Calculated properties

At the DD-PBE0 on HSE06 geometries level, the V_N-Sc_Ga associate in hexagonal gallium nitride (charge +2, spin 1/2, about Cs symmetry, nucleus: Ga with 4 N at 1.93 to 2.00 Å, 5.52 Å from the atom with the most spin, mean of 2 alike) shows a ⁶⁹Ga quadrupolar coupling constant CQ of 15.2 MHz and a local spin population from Voronoi analysis of 0.005 electrons.

According to PBEsol on HSE06 geometries, the V_O-Ca_Ga associate in β-gallium oxide (charge +3, spin 1, on the Ga site with 4 O at a mean 1.84 Å and the O site with 3 Ga at a mean 1.91 Å, about C1 symmetry, nucleus: Ga with 4 O at 1.83 to 1.85 Å, 3.32 Å from the atom with the most spin) has a ⁶⁹Ga quadrupolar coupling constant CQ of 15.0 MHz and a local spin population from Voronoi analysis of -0.002 electrons.